Simulation summary

Calculations on interstitial O near the interface of amorphous SiO2 on amorphous InGaZnO4 (1.1 Å into the amorphous InGaZnO4 from interface 2, bonded to 3 In at charge +2, bonded to 1 Ga + 2 Zn at charge -2) with HSE06 (remark: one site in one model; the defect moves or rebonds away from this site) yield a net spin moment of the cell at charge +2 of 2 μB, a nearest-neighbor distance of the O atom, to In, charge state +2 of 2.068 angstrom, a net atomic charge on the O atom from IAO population analysis, charge state +2 of -0.85 e and a peak single-atom spin from Hirshfeld population analysis, on O, in the +2 charge state of 0.94 μB.
Calculations on orthorhombic La1 Rh1 (Cmcm) (setting with a shortest and b longest) with PBEsol + Boltzmann transport with electron-phonon scattering (remark: the same calculation in r2SCAN missed its lab check) yield a ρ_a(295 K), phonon-limited of 29.6 uOhm cm, an electron-phonon resistivity at 295 K along [010] of 49.0 uOhm cm, a phonon-limited electrical resistivity along c at 295 K of 22.4 uOhm cm, a phonon-limited ρ (295 K, from direction-averaged σ) of 30.3 uOhm cm and an EMFP at 295 K (ρλ product / phonon-limited resistivity) of 7.21 nm.